PBE gives dicesium trisulfide (100) (Cmc21) (t_film = 15.1 Å) an E_vac − E_CBM of 2.33 eV. LDA predicts that a neutral Ti vacancy in B2 TiRu (Pm-3m) (32-atom cell, Ti-rich) (remark: doubtful: it includes the strain energy of another functional's geometry) has a defect formation energy of 4.58 eV. r2SCAN gives Ti2TaVGe4Si4 (C222) a heat of formation of -0.35 eV/atom. PBE+D3(BJ) predicts that LaZrBr2 (R3m) has a heat of formation of -1.10 eV/atom. PW91 gives the point defect Ag_Pd in fcc palladium (12.5% Ag substitution) (remark: doubtful) an average DOS within approximately ±0.4 eV of the Fermi level of 1.285 states/eV per atom. PBEsol gives the neutral point defect V_Si in zinc-blende Si0.5Ge0.5 (F-43m) (32 atoms/cell) a mean outward relaxation of the nearest neighbours around the defect of -0.190 Å and a maximum change in position of a host atom of 0.190 Å. PBE gives Ge3C (11-20) (R3m) (t_film = 3.7 Å) an IP of 4.58 eV. PBE gives MgInAl10 (C2/m) an average DOS within approximately ±0.4 eV of the Fermi level of 0.379 states/eV per atom and an InAl5–MgAl5 mixing energy (P2/m endmembers as reference) of -8.170 meV atom⁻¹. PBE0 gives Ca4ZnO5 (I4/m) a calculated largest energy gap near the Fermi level of 5.268 eV and a calculated energy gap between occupied and unoccupied states of 5.268 eV. r²SCAN+D3(BJ) gives As4S4TeSe (Imm2) a cell volume per atom of 28.2 Å³/atom. PBEsol predicts that the neutral point defect V_Sb (4-fold site) in LaPd2Sb2 (P4/nmm) (30 atoms/cell) has an average DOS within approximately ±0.4 eV of the Fermi level of 0.446 states/eV per atom. PBEsol gives the point defect Sn_Al in C11b Cr2Al (1-in-9 replacement) (remark: doubtful: it includes the strain energy of another functional's geometry) an energy of substitution of 0.96 eV. PBEsol predicts that hcp cobalt metal (10-10) (t_film = 12.8 Å) has an average DOS within approximately ±0.2 eV of the Fermi level of 0.881 states/eV per atom, a spin polarization near EF of -62.79 % and a highest spin moment of any atom of 1.827 μB. revPBE gives fcc elemental ruthenium an average DOS within approximately ±0.2 eV of the Fermi level of 1.115 states/eV per atom and a mean Fermi speed of 6.634 10⁵ m/s. PBEsol predicts that SrCa5 (C2/m) has an average DOS within approximately ±0.2 eV of the Fermi level of 1.171 states/eV per atom. PBEsol gives a neutral Al vacancy (next to 1 N) in GaAlNAs (P3m1) (32-atom cell) an average DOS within approximately ±0.4 eV of the Fermi level of 0.130 states/eV per atom. PBEsol predicts that the (001) surface of C54 TiSi2 (Fddd) (4.3 Å film) (remark: doubtful: it includes the strain energy of another functional's geometry) has a surface energy per unit area of 2.05 J/m². LDA gives ordered Si0.5Ge0.5C (100) (P-4m2) (slab thickness 7.9 Å, H-passivated) a calculated Eg of 2.05 eV. PBE+D3(BJ) gives a (110)-oriented surface of carobbiite (potassium fluoride) (t_film = 5.6 Å) (remark: doubtful: it includes the strain energy of another functional's geometry) a surface energy per unit area of 0.57 J/m². PBEsol predicts that the (11-20) surface of Ga2AlPAs2 (P3m1) (6.0 Å film) has a surface energy per unit area of 0.82 J/m². PBE predicts that CaGeSi (R3m) has a bulk modulus K of 56 GPa. HSE06@PBE gives ordered SnS0.5Se0.5 (100) (Pmn21) (t_film = 6.2 Å) an IP of 5.20 eV. MS2 gives ordered CdSe0.5Te0.5 (11-20) (R3m) (t_film = 11.1 Å) (remark: doubtful: it includes the strain energy of another functional's geometry) a surface energy per unit area of 0.27 J/m². SCAN gives ordered Ta0.5Nb0.5P (Cm) (remark: doubtful: it includes the strain energy of another functional's geometry) a heat of formation of -1.02 eV/atom.